Computed values

## lead monoselenide (P4/nmm)
r2SCAN meta-GGA results
computed least direct gap: 1.03 eV
experiment: PbSe (rocksalt, Fm-3m): smallest direct gap 0.29 eV (300 K)

## NbIrSn (F-43m)
HSE06 hybrid DFT results
computed least direct gap: 1.80 eV